Q: What does GGA-PBE give for the (11-20) surface plane of InPb (R-3m, no. 166) (7.0 Å film)?
A: The E_vac − EF is 3.8 eV.

Task: estimate the PET-OMAD-S (machine-learned potential) result for the (11-20) surface of PbSnSTe (R3m) (8.8 Å film).
Answer: specific surface energy 0.3 J m-2

Task: estimate the GGA-PBEsol result for the (010) surface of LiGaS2 (Pna21) (11.8 Å film).
Answer: specific surface energy 0.5 J m-2

Task: estimate the vdW-DF-cx result for Y6Tl2SiC (Fm-3m, no. 225).
Answer: E_form -0.4 eV per atom